transition state of the gas-phase reaction Hf(MeCp)2(CH3)2 + Si(OH)(CH3)(OSiH3)2 → Hf(OSi(CH3)(OSiH3)2)(MeCp)2(CH3) + CH4, singlet path; second reactant: a molecular model of a silanol beside a methyl; surface modeled: a low-k organosilicate by ωB97X-D3(BJ) => breaking Hf–C bond length 2.52 Å, order of the breaking hafnium-carbon bond from Mayer analysis 0.73, breaking H–O bond length 1.06 Å, order of the breaking hydrogen-oxygen bond from Mayer analysis 0.59, distance between the Hf and O atoms of the bond being made 2.33 Å, Mayer bond index for the forming Hf-O bond 0.34